## a free-standing (111) film of 5 cation layers cut from polar orthorhombic (Pca21) HfO2, polar axis c, with 1 × (O²⁻ added on the positive face and O²⁻ taken off on the negative face) per 45 Å² cell
r2SCAN+rVV10 results
remark: not checked against measurements
polar displacement in the film's middle as a share of the bulk's (along the bulk's direction): 180 %
polar displacement of the cations relative to the anions in the film's middle (in-plane magnitude): 0.409 Å
polar displacement of the cations relative to the anions in the film's middle (toward the positive face): 0.317 Å

## polar o-phase (Pca21) Hf0.5Zr0.5O2 (101) film with 8 layers of metal ions and vacuum on both sides, polar axis c, Hf and Zr in alternate planes, 1×2 cell, with 3 × (F⁻ added on the positive face and O replaced by F on the negative face) per 74 Å² cell
r2SCAN+rVV10 results
remark: not checked against measurements
polar displacement in the film's middle as a share of the bulk's (along the bulk's direction): 147 %
polar displacement of the cations relative to the anions in the film's middle (in-plane magnitude): 0.288 Å
polar displacement of the cations relative to the anions in the film's middle (toward the positive face): 0.312 Å

## polar o-phase (Pca21) ZrO2 (111) film with 5 layers of metal ions and vacuum on both sides, polar axis c, with 3 H2O taken up on each face and 1 × (H⁺ taken off on the positive face and H⁺ added on the negative face) per 46 Å² cell
r2SCAN+rVV10 results
remark: not checked against measurements
polar displacement in the film's middle as a share of the bulk's (along the bulk's direction): 107 %
polar displacement of the cations relative to the anions in the film's middle (in-plane magnitude): 0.249 Å
polar displacement of the cations relative to the anions in the film's middle (toward the positive face): 0.183 Å